formula; symmetry; method; result
Al3VO6; #33; r2SCAN+U; "shear modulus 106 GPa; Young's modulus 273 GPa"
ordered In0.5Al0.5O; #166; DFT-r2SCAN; "density 6.16 g/cm³; energy above competing phases 66 meV/atom; cohesive energy 5.31 eV/atom; states at Fermi level 0.00 per eV per atom"
Dy5Lu3Ru2Sn2; F-43m; DFT-r2SCAN; "shear modulus 32 GPa; Young's modulus 82 GPa"
Dy2O3; R-3m; DFT-r2SCAN; "mean surface energy of the equilibrium shape 0.80 J/m²; share of the equilibrium shape on its main form of face 67 %; flatness of the equilibrium shape 3.94; formation energy of a 5 nm particle -3.712 eV per atom"